4H-SiC, O at the C position (O(C)), 4H polytype, off-center O on the hexagonal C site, neutral charge state, defect concentration 1×10²⁰ cm⁻³ by HSE06 (partly with r2SCAN force constants) + T-matrix and Boltzmann transport (remark: the same calculation in r2SCAN missed its lab check; from a small supercell, whose images affect the defect strongly) => mean phonon-defect scattering rate from the force-constant change alone (2 THz) 1.6 ns⁻¹, mean phonon-defect scattering rate from the force-constant change alone (3 THz) 17 ns⁻¹, mean phonon-defect scattering rate from the force-constant change alone (4 THz) 230 ns⁻¹, mean phonon-defect scattering rate from the force-constant change alone (6 THz) 120 ns⁻¹, mean phonon-defect scattering rate from the force-constant change alone (8 THz) 100 ns⁻¹, mean phonon-defect scattering rate from the force-constant change alone (12 THz) 99 ns⁻¹